Simulation summary

## ZnRuCo2N [P4/mmm]
r2SCAN results
remark: metallic, and in good metals electrons carry most of the heat
Pugh's ratio B/G: 2.03
compressional wave velocity: 6.45 km s⁻¹
shear sound velocity: 3.52 km s⁻¹
average sound velocity: 3.92 km s⁻¹
Debye temperature θ_D: 523 K
minimum lattice thermal conductivity: 1.5 W/(m K)

## Au4Cu3 [I4/mmm]
r2SCAN results
remark: metallic, and in good metals electrons carry most of the heat
Pugh's ratio B/G: 7.28
compressional wave velocity: 3.43 km s⁻¹
shear sound velocity: 1.17 km s⁻¹
average sound velocity: 1.33 km s⁻¹
Debye temperature θ_D: 160 K
minimum lattice thermal conductivity: 0.53 W/(m K)

## Ta2Ni4O9 [P-3c1]
r2SCAN+U results
Pugh's ratio B/G: 2.49
compressional wave velocity: 6.17 km s⁻¹
shear sound velocity: 3.16 km s⁻¹
average sound velocity: 3.54 km s⁻¹
Debye temperature θ_D: 480 K
minimum lattice thermal conductivity: 1.4 W/(m K)

## PdSrBaSi3 [Fmmm]
r2SCAN results
remark: metallic, and in good metals electrons carry most of the heat
Pugh's ratio B/G: 1.68
compressional wave velocity: 5.01 km s⁻¹
shear sound velocity: 2.89 km s⁻¹
average sound velocity: 3.20 km s⁻¹
Debye temperature θ_D: 328 K
minimum lattice thermal conductivity: 0.71 W/(m K)